Calculated properties

C15 Ni2Ca (Fd-3m, no. 227)
functional: vdW-DF-C09
volume: 14.7 Å³ per atom

tetragonal VTiC2 (P-4m2, no. 115)
functional: DFT (PBEsol)
density: 4.275 g/cm³
mean distance to the nearest neighbour: 1.956 Å
lattice constant a: 3.226 Å
lattice constant c: 4.586 Å
mean distance from the V site to its 4 nearest neighbours: 1.932 Å